Computed values

Ho₄BS₃ (Cmmm, orthorhombic) was studied in linear response in r2SCAN, where its EPC constant λ equals 0.26.